Simulation summary

BEEF-vdW, on RPBE's structures predicts that the (106) surface of Zn2Al (space group P4/mmm) (slab: large) (remark: relaxed again to a volume 8% larger than its try's) has an energy of adsorption Ead of chlorine at the BEEF-vdW level of -1.26 eV, an adsorption energy ΔE_ads of OH calculated with the BEEF-vdW functional of -0.93 eV and a ΔE_Cl* − ΔE_OH* (BEEF-vdW) of -0.33 eV.
BEEF-vdW, on RPBE's structures gives the (100) surface of BeZn2 (space group P4/mmm) (slab: large) (remark: relaxed again to a volume 9% larger than its try's) an energy of adsorption Ead of chlorine at the BEEF-vdW level of -1.25 eV, an adsorption energy ΔE_ads of OH calculated with the BEEF-vdW functional of -0.82 eV and a ΔE_Cl* − ΔE_OH* (BEEF-vdW) of -0.44 eV.